Ti2Ga5 (space group Cmcm)
functional: r²SCAN
crystal density: 6.75 g/cm^3
decomposition energy (negative if stable): 41 meV per atom
crystal binding energy relative to isolated atoms: 3.76 eV/atom
DOS at the Fermi level: 0.48 per eV per atom

beta-Zr(001) (space group #229)
functional: r²SCAN
work function Φ: 3.16 eV
experimental value: Zr (β (bcc), Im-3m): work function = 4 eV (polycrystal)

Ba$_8$Pt$_8$Te$_8$SeO$_{47}$(001) (space group #1)
functional: r²SCAN
surface energy σ: 0.80 J m⁻²

Pd5Si2 (space group C2/c)
functional: r²SCAN
modulus of rigidity (G): 33 GPa
E-modulus: 94 GPa

ZnAlAsSe (space group R3m), Ge on As's site
functional: r²SCAN, against HSE06's band edges
deepest defect energy level (above the VBM or below the CBM, whichever is closer): 0.71 eV
acceptor transition level of the dopant relative to the valence-band maximum: 0.71 eV

CaRhBi$_2$ (space group #129)
functional: DFT-LDA
formation energy per atom: -0.54 eV/atom

Ca$_2$Rh$_3$Sn$_5$ (space group #36)
functional: r²SCAN
formation energy per atom: -0.62 eV/atom

triclinic CuWO$_4$(001)
functional: r²SCAN+U+rVV10
surface energy σ: 0.65 J m⁻²

V$_4$SiC$_2$(131) (space group #63)
functional: r²SCAN
surface energy σ: 2.40 J m⁻²

α-LiFeO2-type LiInO$_2$
functional: G0W0@r²SCAN (with r²SCAN's spin-orbit coupling added)
calculated E$_g$^dir (G0W0+SOC): 4.57 eV
smallest vertical gap minus band gap by single-shot GW including spin-orbit effects: 0.64 eV

Zn3TeSe2 (space group P3m1)
functional: r²SCAN+rVV10
crystal density: 5.49 g/cm^3
decomposition energy (negative if stable): 27 meV per atom
crystal binding energy relative to isolated atoms: 2.86 eV/atom

carlinite (Tl$_2$S)
functional: r²SCAN+rVV10
magnetic moment: 0.00 Bohr magnetons per atom

PtTe$_7$Se$_{32}$(010) (space group #1)
functional: r²SCAN+rVV10
remark: may be polar
surface energy σ: 0.25 J m⁻²

AgIn (space group Pnma), (100) surface
functional: r²SCAN
surface energy σ: 0.52 J m⁻²

Er$_2$Au(010) (space group #62)
functional: r²SCAN
work function Φ: 3.41 eV

TiPtZn$_2$ (space group #63)
functional: r²SCAN
K$_0$: 145 GPa

Li$_2$Si (space group #166)
functional: r²SCAN+rVV10
atomic volume: 16.7 Å3/atom

CoAsS (space group #198)
functional: r²SCAN+rVV10
magnetic moment: 0.00 Bohr magnetons per atom

Bi$_2$O$_2$Te (space group #139)
functional: r²SCANh
atomic volume: 20.1 Å3/atom

Cd7ZnTe8 (space group F-43m), Ag on Zn's site
functional: the study of a defect (r²SCAN+rVV10, along one configuration coordinate)
full width at half maximum of the defect emission at room temperature: 0.13 eV

Ba$_3$PdSb$_2$ (space group #62)
functional: r²SCAN+rVV10
magnetic moment: 0.00 Bohr magnetons per atom

Pd$_8$As$_2$P (space group #12)
functional: r²SCAN
magnetic moment: 0.00 Bohr magnetons per atom

ordered Sr$_{0.5}$Ca$_{0.5}$O$_2$ (space group #5)
functional: r²SCAN+rVV10
magnetic moment: 0.00 Bohr magnetons per atom

CaGe$_4$O$_9$ (space group #5)
functional: r²SCAN
modulus of rigidity (G): 55 GPa
E-modulus: 145 GPa

Li$_{32}$RuTa$_{31}$O$_{64}$ (space group #38)
functional: HSE
calculated energy gap: 1.17 eV

K$_2$Ti$_3$O$_7$ (space group #11)
functional: G0W0@r²SCAN
calculated direct–fundamental quasiparticle gap difference (G₀W₀, electron–hole interaction neglected): 0.06 eV

Mg$_8$ZnIr$_7$F$_{48}$ (space group #148)
functional: r²SCAN
crystal density: 5.26 g/cm^3
decomposition energy (negative if stable): 32 meV per atom
crystal binding energy relative to isolated atoms: 4.17 eV/atom
DOS at the Fermi level: 0.47 per eV per atom

CaBi$_4$O$_8$ (space group #2)
functional: DD-r²SCANH with spin-orbit coupling
DD-r²SCANH E$_g$(min. direct) − E$_g$(fundamental): 0.12 eV

Sc$_2$WC$_2$ (space group #15)
functional: GGA-PBEsol
atomic volume: 13.7 Å3/atom

BaNiO2 (space group Cmcm), (111) surface, no spin
functional: r²SCAN
surface energy σ: 1.14 J m⁻²

O9S2U (space group P-1, no. 2)
functional: r²SCAN+rVV10
modulus of rigidity (G): 18 GPa
E-modulus: 45 GPa

Th3Ni4Si4 (space group Immm)
functional: r²SCAN
magnetic moment: 0.00 Bohr magnetons per atom